First-principles data

Crystal & Space group & Case & Functional & Remark & Result \\
\hline
BaPdInSn & R3m & - & HSE06 & doubtful: it includes the strain energy of another functional's geometry & energy of formation -0.7 eV/atom \\
LaYCo2Ge2Si4 & Amm2 & - & r²SCAN & - & density 5.995 g/cm³; mean distance to the nearest neighbour 2.416 Å; lattice constant a 5.866 Å; lattice constant b 5.865 Å; lattice constant c 9.713 Å; mean distance from the Co site to its 5 nearest neighbours 2.266 Å \\
B$_2$PAs & I$\bar{4}$2d & - & PBEsol & - & energy of formation -0.2 eV/atom \\
La3Au3Bi2SbH3 & R3 & - & r²SCAN & - & mean electron mass 0.66 m_e \\
InGaAl3N5 & R3m & - & PBEsol & - & energy of formation -0.9 eV/atom \\
TaW$_4$ & R$\bar{3}$m & - & LDA & - & volume 16 Å³/atom \\
MgAg2Al2 & C2/m & at 1.5 GPa & PBEsol & - & lowest optical phonon at the zone centre (negative if imaginary) 69.42 cm⁻¹ \\
Mo$_4$MgGeC$_2$ & P$\bar{6}$m2 & - & r²SCAN & - & phonon-limited resistivity at 300 K 37 μΩ cm \\
ZrTa$_2$AlC$_2$ & P6$_3$mc & - & PBEsol & - & elastic constant C33 327.5 GPa; elastic constant C44 154.5 GPa; Poisson's ratio (Hill average) 0.211; longitudinal speed of sound in a polycrystal 6.209 km/s; transverse speed of sound in a polycrystal 3.760 km/s; elastic Debye temperature 515.0 K \\
InB$_4$N$_3$P$_2$ & Imm2 & - & PET-MAD-S 1.6 (machine-learned potential) & - & lowest optical phonon at the zone centre (negative if imaginary) -184.1 cm⁻¹ \\
In2Al4N3As3 & P3m1 & - & PBEsol & without LO-TO splitting & top optical phonon 708 cm-1 \\
NbSTe & P3m1 & - & N12 & - & density of states within about 0.2 eV of the Fermi level 0.817 states/eV per atom \\
V$_5$Mo & P$\bar{3}$m1 & +1.2% biaxial strain parallel to (0001) & r²SCAN & - & volume 14 Å³/atom \\
AgCu$_2$AsSe$_4$ & I$\bar{4}$2m & - & PET-MAD-S 1.6 (machine-learned potential) & - & lowest optical phonon at the zone centre (negative if imaginary) 29.35 cm⁻¹; mean lattice thermal conductivity at 300 K 1.325 W/(m K); lattice thermal conductivity across the c axis at 300 K 1.407 W/(m K); lattice thermal conductivity along the c axis at 300 K 1.160 W/(m K); mean lattice thermal conductivity at 300 K with a single isotope of each element 1.328 W/(m K) \\
Hf$_2$NbBi & P4/mmm & at the lattice parameters of Hf$_2$NbSb & r²SCAN & - & density of states within about 0.2 eV of the Fermi level 0.562 states/eV per atom; mean Fermi velocity 4.791 10⁵ m/s \\
HgZnS2 & Pna21 & - & LDA & - & energy of formation -0.6 eV/atom \\